Calculated properties

Formula  Space group  Method  Result
BaPt2Zn3In6  P6/mmm  r2SCAN  density 8.74 g/cc; energy relative to competing phases -13 meV atom⁻¹; cohesive energy 3.21 eV/atom; DOS(EF) 0.20 per eV per atom
TlPb2Bi  P4/mmm  PBEsol  full-QHA αV/3 at 300 K (PBEsol) 35.5 ppm/K; proportion of the expansion from γ > 0 modes offset by γ < 0 modes at 300 K in PBEsol 0.0 %
Ga2HTe2Cl  Cm  rev-vdW-DF2  atomic volume 27.5 Å³/atom
Zr3O  P6322  PBEsol, fully quasi-harmonic  full-QHA αV/3 at 300 K (PBEsol) 7.4 ppm/K
silver aluminum sulfide  P3m1  DD-r2SCANH with spin-orbit coupling  smallest vertical gap relative to the band gap Eg, both from DD-r2SCANH 0.06 eV
Lu2RhSn6  Cmmm  r2SCAN  formation enthalpy -0.47 eV/atom
RbYI3  P63/mmc  r2SCAN+rVV10  magnetization M 0.00 Bohr magnetons per atom
Cs3PtAu2  P63/mmc  r2SCAN+rVV10  smallest eigenvalue of the plasma frequency tensor 1.02 eV; total solar absorptance of a smooth, flat surface 66 %; −ε1/ε2 at 1064 nm 0.91; R(1064 nm) 40 %; light transmittance τv of a layer of thickness 10 nm under daylight illumination 72 %; polarization contrast in reflectance at 1064 nm 71 points
GeBrF  P21/c  r2SCAN+D4  density 3.98 g/cc
SmCo2N2  I4/mmm  r2SCAN  atomic volume 11.5 Å³/atom
perovskite BaZrS3  Pnma  r2SCAN+rVV10  maximum Brillouin figure of merit n⁷p²/(ρv) 837.2 10⁻⁹ m² s/kg; pressure derivative of the average refractive index (dn/dP) 10.20 10⁻³ per GPa; max. stress optical coefficient (SOC) 13.7 per TPa; maximum acousto-optical figure of merit n⁶p²/(ρv³) for longitudinal sound waves 10.68 10⁻¹⁵ s³/kg
Au4P2S6  C2/m  HSE06  calculated Eg (direct) 2.15 eV